Calculated properties

Within DFT-r2SCAN, Pb(Ag) in LaAgO (lanthanum silver oxide) (P4/nmm) (1 in 8) is found to have a lattice constant a of 4.054 angstrom, a unit-cell parameter c of 7.988 angstrom, an average of the 5 shortest interatomic distances from the doping site of 3.173 angstrom and a per-atom volume change ΔV/V0 of 2.365 %.

Ag(Cu) (site 1 of 2) in Sr2Cu3O5 (strontium copper oxide) (Cmmm) (1 in 12) was studied in DFT-r2SCAN, where its density of states N(E) averaged over approximately EF ± 0.4 eV equals 0.243 states/eV per atom.

Within DFT-HSE06, Cr(Ru) in RuO2 (ruthenium oxide) (Pa-3) (1 in 8) is found to have a density of states N(E) averaged over approximately EF ± 0.4 eV of 0.169 states/eV per atom, a spin polarization near EF of 7.50 %, a total magnetic moment per cell of 2.158 μ_B and a largest single-site spin moment (m_max) of 2.581 μ_B.

Within DFT-r2SCAN, the (110) face of IrGe2 (iridium germanide) (Fm-3m) (16.7 Å film) is found to have a surface energy per unit area of 1.12 J/m2.

Within DFT-r2SCAN, ordered Mg2Si0.25Sn0.75 (111) (Pm-3m) (3.8 Å film) is found to have an ionisation energy of 3.72 eV.

N(i) (q = 0) in CaF2 (calcium fluoride) (Pnma) (48-atom cell, Ca-rich) was studied in r2SCAN+D3(BJ)-ATM (remark: doubtful: it includes the strain energy of another functional's geometry), where its formation enthalpy equals 6.42 eV.

Pb3SnS3Se (11-20) (R3m) (4.2 Å film) was studied in DFT-HSE06, where its electron affinity equals 2.98 eV.

Sb2SnTeSe4 (P1) was studied in SCAN0 (remark: doubtful: it includes the strain energy of another functional's geometry), where its mixing enthalpy with respect to P1 Sb2SnSe5 and P1 Sb2SnTe5 equals 8.825 meV per atom.

Within DFT-HSE06, Ta(Mo) (site 1 of 2) in SrMoN3 (strontium molybdenum nitride) (P1) (1 in 6) is found to have a lattice constant a of 3.685 angstrom, a lattice constant b of 6.324 angstrom, a unit-cell parameter c of 6.659 angstrom, an average of the 5 shortest interatomic distances from the doping site of 2.003 angstrom and a per-atom volume change ΔV/V0 of 1.922 %.

BiSO3F (P21/m) was studied in DFT-PBEsol (remark: without LO-TO splitting), where its highest phonon wavenumber at q = 0 (without LO–TO splitting) equals 948 cm^-1.

Within DFT-r2SCAN, ordered Zr0.5Ti0.5O2 (001) (C2/m) (7.2 Å film) is found to have a surface energy per unit area of 1.47 J/m2.

ordered Si0.5Ge0.5C (P-4m2) was studied in TASK, where its calculated energy gap equals 2.07 eV.

The (11-20) surface of MgYAlGe2 (P3m1) (8.5 Å film) was studied in DFT-r2SCAN, where its electron affinity equals 3.60 eV.

Ga(Au) (q = 0) in TiAuZnGa intermetallic (Pmmm) (32-atom cell) was studied in DFT-PBEsol, where its density of states N(E) averaged over approximately EF ± 0.4 eV equals 0.555 states/eV per atom.

Within DFT-r2SCAN, NiCu2Al2 intermetallic (R-3m) is found to have a lattice constant a of 2.680 angstrom and a unit-cell parameter c of 30.84 angstrom.

Within HISS+SOC, ordered InAs0.2Sb0.8 (100) (I-4) (15.2 Å film) is found to have a calculated energy gap of 1.11 eV.